Simulation summary

Al1 As2 O7 Rb1 (P-1, No. 2), holes / r2SCAN+SOC (remark: The holes are so heavy that they may hop rather than move in bands, which the calculation assumes) / Seebeck coefficient at 300 K and a carrier concentration of 1e+18 cm⁻³: 719 μV/K / Seebeck coefficient at 300 K and a carrier concentration of 1e+19 cm⁻³: 521 μV/K / Seebeck coefficient at 300 K and a carrier concentration of 1e+20 cm⁻³: 323 μV/K / Seebeck coefficient at 300 K and a carrier concentration of 1e+21 cm⁻³: 130 μV/K
S6 Sn2 Te1 (P-31m, No. 162), electrons as charge carriers / HSE06+SOC / Seebeck coefficient at 300 K and a carrier concentration of 1e+18 cm⁻³: -570 μV/K / Seebeck coefficient at 300 K and a carrier concentration of 1e+19 cm⁻³: -374 μV/K / Seebeck coefficient at 300 K and a carrier concentration of 1e+20 cm⁻³: -192 μV/K / Seebeck coefficient at 300 K and a carrier concentration of 1e+21 cm⁻³: -65 μV/K
Ge1 O4 Zn2 (R-3, No. 148), electrons as charge carriers / HSE06+SOC / Seebeck coefficient at 300 K and a carrier concentration of 1e+18 cm⁻³: -350 μV/K / Seebeck coefficient at 300 K and a carrier concentration of 1e+19 cm⁻³: -166 μV/K / Seebeck coefficient at 300 K and a carrier concentration of 1e+20 cm⁻³: -47 μV/K
AgBiZrS4 (Imma), electrons / HSE06+SOC / Seebeck coefficient at 300 K and a carrier concentration of 1e+18 cm⁻³: -430 μV/K / Seebeck coefficient at 300 K and a carrier concentration of 1e+19 cm⁻³: -242 μV/K / Seebeck coefficient at 300 K and a carrier concentration of 1e+20 cm⁻³: -114 μV/K / Seebeck coefficient at 300 K and a carrier concentration of 1e+21 cm⁻³: -23 μV/K
Cu3 O1 P1 Se3 (Cm, No. 8), electrons as charge carriers / r2SCAN+SOC (remark: The undoped crystal's own electrons and holes change the coefficient by 10 μV/K or more up to 10¹⁸ per cm³ at 600 K and up to 10¹⁹ at 900 K, and the second set's often at heavier doping and lower temperature too. Those values hang on the gap, and on giving electrons and holes the same relaxation time. r2SCAN usually makes a gap too narrow. HSE06 gives these bands a gap of 1.28 eV) / Seebeck coefficient at 300 K and a carrier concentration of 1e+18 cm⁻³: -330 μV/K / Seebeck coefficient at 300 K and a carrier concentration of 1e+19 cm⁻³: -152 μV/K / Seebeck coefficient at 300 K and a carrier concentration of 1e+20 cm⁻³: -76 μV/K / Seebeck coefficient at 300 K and a carrier concentration of 1e+21 cm⁻³: -38 μV/K
ordered Cd₀.₂₅Zn₀.₇₅Se (P-4m2, No. 115), holes / r2SCAN+SOC / Seebeck coefficient at 300 K and a carrier concentration of 1e+18 cm⁻³: 479 μV/K / Seebeck coefficient at 300 K and a carrier concentration of 1e+19 cm⁻³: 292 μV/K / Seebeck coefficient at 300 K and a carrier concentration of 1e+20 cm⁻³: 141 μV/K / Seebeck coefficient at 300 K and a carrier concentration of 1e+21 cm⁻³: 36 μV/K
bismuthinite (Bi₂S₃) (Pnma, No. 62), holes / r2SCAN+SOC (remark: The undoped crystal's own electrons and holes change the coefficient by 10 μV/K or more up to 10¹⁸ per cm³ at 900 K, and the second set's often at heavier doping and lower temperature too. Those values hang on the gap, and on giving electrons and holes the same relaxation time. r2SCAN usually makes a gap too narrow. HSE06 gives these bands a gap of 1.46 eV) / Seebeck coefficient at 300 K and a carrier concentration of 1e+18 cm⁻³: 595 μV/K / Seebeck coefficient at 300 K and a carrier concentration of 1e+19 cm⁻³: 397 μV/K / Seebeck coefficient at 300 K and a carrier concentration of 1e+20 cm⁻³: 202 μV/K / Seebeck coefficient at 300 K and a carrier concentration of 1e+21 cm⁻³: 67 μV/K
O6 Sb1 Sr1 Ta1 (P-31c, No. 163), electrons as charge carriers / HSE06+SOC / Seebeck coefficient at 300 K and a carrier concentration of 1e+18 cm⁻³: -574 μV/K / Seebeck coefficient at 300 K and a carrier concentration of 1e+19 cm⁻³: -376 μV/K / Seebeck coefficient at 300 K and a carrier concentration of 1e+20 cm⁻³: -179 μV/K / Seebeck coefficient at 300 K and a carrier concentration of 1e+21 cm⁻³: -29 μV/K
YInO3 (Pnma), electrons / r2SCAN+SOC / Seebeck coefficient at 300 K and a carrier concentration of 1e+18 cm⁻³: -374 μV/K / Seebeck coefficient at 300 K and a carrier concentration of 1e+19 cm⁻³: -186 μV/K / Seebeck coefficient at 300 K and a carrier concentration of 1e+20 cm⁻³: -56 μV/K
Cs2Al2O(AsO4)2 (P-1), electrons / r2SCAN+SOC / Seebeck coefficient at 300 K and a carrier concentration of 1e+18 cm⁻³: -400 μV/K / Seebeck coefficient at 300 K and a carrier concentration of 1e+19 cm⁻³: -210 μV/K / Seebeck coefficient at 300 K and a carrier concentration of 1e+20 cm⁻³: -67 μV/K
Ca2 O4 Ti1 (Pnma, No. 62), electrons as charge carriers / r2SCAN+SOC / Seebeck coefficient at 300 K and a carrier concentration of 1e+18 cm⁻³: -506 μV/K / Seebeck coefficient at 300 K and a carrier concentration of 1e+19 cm⁻³: -310 μV/K / Seebeck coefficient at 300 K and a carrier concentration of 1e+20 cm⁻³: -134 μV/K / Seebeck coefficient at 300 K and a carrier concentration of 1e+21 cm⁻³: -34 μV/K
Ag2 In2 Se6 Si1 (Cc, No. 9), holes / r2SCAN+SOC (remark: The undoped crystal's own electrons and holes change the coefficient by 10 μV/K or more up to 10¹⁸ per cm³ at 900 K, and the second set's often at heavier doping and lower temperature too. Those values hang on the gap, and on giving electrons and holes the same relaxation time. r2SCAN usually makes a gap too narrow. HSE06 gives these bands a gap of 1.41 eV) / Seebeck coefficient at 300 K and a carrier concentration of 1e+18 cm⁻³: 506 μV/K / Seebeck coefficient at 300 K and a carrier concentration of 1e+19 cm⁻³: 312 μV/K / Seebeck coefficient at 300 K and a carrier concentration of 1e+20 cm⁻³: 145 μV/K / Seebeck coefficient at 300 K and a carrier concentration of 1e+21 cm⁻³: 69 μV/K
ordered Mg₀.₂₅Hg₀.₅Cd₀.₂₅Te (I-42m, No. 121), electrons as charge carriers / HSE06+SOC / Seebeck coefficient at 300 K and a carrier concentration of 1e+18 cm⁻³: -182 μV/K / Seebeck coefficient at 300 K and a carrier concentration of 1e+19 cm⁻³: -58 μV/K
B1 Ca1 Ga1 O4 (Ccc2, No. 37), electrons as charge carriers / HSE06+SOC / Seebeck coefficient at 300 K and a carrier concentration of 1e+18 cm⁻³: -407 μV/K / Seebeck coefficient at 300 K and a carrier concentration of 1e+19 cm⁻³: -216 μV/K / Seebeck coefficient at 300 K and a carrier concentration of 1e+20 cm⁻³: -70 μV/K
Mg2 O3 Zn1 (P-3m1, No. 164), electrons as charge carriers / HSE06+SOC / Seebeck coefficient at 300 K and a carrier concentration of 1e+18 cm⁻³: -352 μV/K / Seebeck coefficient at 300 K and a carrier concentration of 1e+19 cm⁻³: -168 μV/K / Seebeck coefficient at 300 K and a carrier concentration of 1e+20 cm⁻³: -47 μV/K
ordered CuIn₀.₇₅Al₀.₂₅Se₂ (P1, No. 1), holes / HSE06+SOC / Seebeck coefficient at 300 K and a carrier concentration of 1e+18 cm⁻³: 510 μV/K / Seebeck coefficient at 300 K and a carrier concentration of 1e+19 cm⁻³: 316 μV/K / Seebeck coefficient at 300 K and a carrier concentration of 1e+20 cm⁻³: 147 μV/K / Seebeck coefficient at 300 K and a carrier concentration of 1e+21 cm⁻³: 51 μV/K